Simulation summary

We ran HSE06 ΔSCF on r²SCAN+rVV10 geometries on a surface Zr atom (bonded to 6 O, and to O of the adsorbate; 1.5 Å below the adsorbate-free surface's top heavy atom) beside intact adsorbed BuPO3H2 on hydroxylated monoclinic ZrO2(-111), with 4.5 bridging OH per nm² (coverage 0.75 per nm²) (remark: its lab check passed, but had no case like this; at best metastable, as a reacted form is lower; less sure for a transition metal in a compound) and found that its binding energy offset of the zirconium 3d5/2 photoemission peak from the substrate's own peak is -0.12 eV.